Calculations on the gas-phase protolysis ScCl3 + CH3CH2OH → Sc(CH3CH2O)Cl2 + HCl with ωB97X-D3(BJ) yield a Sc-O distance (new bond in the first product) of 1.82 Å, a Sc-O Mayer bond order (new bond in the first product) of 1.04, a Hirshfeld charge on the Sc in the first product of 0.73 e, a H-Cl distance (new bond in the second product) of 1.28 Å and a H-Cl Mayer bond order (new bond in the second product) of 0.99.
With B3LYP-D4/C-PCM, we obtain for the OH⁻ cleavage TS of the Sc-O bond of the Sc2O3 cluster model ScCl2(H2O)-OSc(OH)2(H2O) in aqueous solution (3 further explicit waters, etchant at 1 mol/L, hydrolysis; at this point: Sc-O breaks) a Sc-O distance (bond to the leaving group) of 3.122 Å and a magnitude of the imaginary frequency of 82 cm-1.
Calculations on the third transition state in the aqueous cleavage of the Sc-O bond of Sc(OH)2(H2O)-OSc(OH)2(H2O) (a cluster model of Sc2O3) by H2O2, with the O-O bond of H2O2 kept intact (3 further explicit waters, etchant at 1 mol/L, a path on which the metal first binds the new group; at this point: Sc-O breaks) with B3LYP-D4/C-PCM yield a Sc-O distance (bond to the leaving group) of 3.010 Å and a magnitude of the imaginary frequency of 87 cm-1.